{"formula": "GeW2S6", "sg": "#187", "xc": "r2SCAN+rVV10", "volume [Å³/atom]": 19}
{"formula": "HfPtCu", "sg": "#63", "xc": "DFT (r2SCAN)", "density [g/cm³]": 14.80, "energy above competing phases [meV/atom]": -3, "cohesive energy [eV/atom]": 6.16, "states at Fermi level [per eV per atom]": 0.35}
{"formula": "CeCoInCl6", "sg": "#7", "xc": "r2SCAN+U", "calculated least direct gap [eV]": 1.85}
{"formula": "Ti3Mn3Sn2", "sg": "#224", "xc": "DFT (r2SCAN)", "shear modulus [GPa]": 43, "Young's modulus [GPa]": 113}